DFT results

Compound, Space group, Case, Theory, Result
TiVO4, Pmma, "(110) surface, 5.3 Å film", WC, DOS within ~0.2 eV of EF 0.304 states/eV per atom; near-EF spin polarization 60.75 %; highest spin moment of any atom 1.273 μB
orthorhombic IrCr, "Pmma, No. 51", -, vdW-DF-cx, DOS within ~0.2 eV of EF 0.838 states/eV per atom